First-principles data

- Ca3Au8Si3 [P-1, #2], neutral vacancy on the gold sublattice (site 2 of 4), 28 atoms/cell: r²SCAN density of states within about 0.4 eV of the Fermi level 0.366 states/eV per atom
- copper thiophosphate [P-43m, #215], neutral phosphorus antisite on the copper site, 32 atoms/cell: r²SCAN+rVV10 density of states within about 0.4 eV of the Fermi level 0.102 states/eV per atom
- TiRu6Al5 [C2/m], Cd substituting for Al (site 1 of 3), 1 in 15: r²SCAN density of states within about 0.4 eV of the Fermi level 0.739 states/eV per atom
- NbW4Mo5 [P4/mmm, #123], neutral molybdenum antisite on the niobium site, 40 atoms/cell: r²SCAN density of states within about 0.4 eV of the Fermi level 0.496 states/eV per atom
- La6Al7 [R-3m, #166]: rMS-RPBEl density of states within about 0.4 eV of the Fermi level 0.676 states/eV per atom
- CsCl-type RuSi [Pm-3m]: optB88-vdW density of states within about 0.4 eV of the Fermi level 0.158 states/eV per atom
- α′-Ag3In [Pm-3m, #221], substitutional germanium impurity at the silver site, 1-in-24 replacement: GGA-PBEsol density of states within about 0.4 eV of the Fermi level 0.299 states/eV per atom
- RuPtGa2 [P4/mmm], neutral Pt vacancy, 32-atom cell: mBEEF density of states within about 0.4 eV of the Fermi level 0.299 states/eV per atom
- Zr2In [P63/mmc], neutral In vacancy, 36-atom cell: AM05 density of states within about 0.4 eV of the Fermi level 1.147 states/eV per atom
- MgCo6GaC2 [Fm-3m, #225], neutral vacancy on the gallium sublattice, 40 atoms/cell: HSE12s density of states within about 0.4 eV of the Fermi level 0.365 states/eV per atom, spin polarisation near the Fermi level -66.35 %, net spin moment of the cell 43.48 μB, largest spin moment on one atom 1.993 μB
- BaNbAs [P4/nmm, #129], neutral oxygen interstitial, 24 atoms/cell: MS-PBEl density of states within about 0.4 eV of the Fermi level 0.401 states/eV per atom
- 2H-niobium disulphide [P63/mmc, #194], substitutional phosphorus impurity at the sulfur site, doped with 6.25% phosphorus: TM (remark: doubtful: the cells may differ in a second way, such as a distortion that only some of them made, so their differences needn't come from the stated change) density of states within about 0.4 eV of the Fermi level 0.540 states/eV per atom